Simulation summary

DB_N (Si–N–Si site) in the vicinity of the SiO2-on-Si3N4 interface, 2.9 Å into the amorphous Si3N4 from interface 2 / HISS (remark: one site in one model; the same calculation in HSE06 missed its lab check) / defect level (0/-1) above EV of a-Si3N4 1.92 eV
amorphous SiO2 slab with 4.1 Si-bound CH3 groups per nm² of surface, etch step (*O)3Si(CH3) + HF(g) + H2O(g) → (*O)2SiF(CH3) + *OH + H2O(g) (HF breaking the Si-O back bond, with H2O as the proton's relay), at the Si that starts bonded to O at 1.62, O at 1.64, O at 1.67 and C at 1.85 Å, whose 1.62 Å bond breaks, 1.45 nm² cell / HSE06-D3(BJ)//r²SCAN+rVV10 (remark: one patch of a glass that a learned potential made; one site of one small amorphous model) / theoretical electronic band gap of the thin slab prior to the step, with surface states included 6.96 eV / slab valence band maximum (VBM) including surface states, relative to vacuum, before reaction -7.94 eV / position of the slab's lowest empty level prior to reaction, with the vacuum level set to zero -0.98 eV / theoretical E_gap (thin slab, incl. surface states, TS) 6.86 eV
unmodified HfO2(001) in the monoclinic phase, ordered monolayer of the alcohol C18H38O (R-OH → RO* + H*, R = octadecyl, H* on a surface anion) / optB88-vdW on rev-vdW-DF2 geometries (remark: not checked against measurements; a small difference, which magnifies errors) / ΔE per added molecule (2.53 → 3.79 molecules/nm², ΔE < 0 favorable) -4.2 eV
hydrogen interstitial (H_i) in the vicinity of the SiO2–4H-SiC(1-100) interface, 0.9 Å into the amorphous SiO2 from interface 1, bonded to 1 O at charge +1, bonded to 1 O at charge -1 / DFT (r2SCAN) (remark: one site in one model; a metastable level in HSE06; the H stays a proton, with its electrons on the stack's own atoms; the same calculation in HSE06 missed its lab check) / E(+1/0) − EV in terms of the 4H-SiC valence band edge 1.08 eV / E(0/-1) − EV in terms of the 4H-SiC valence band edge 1.27 eV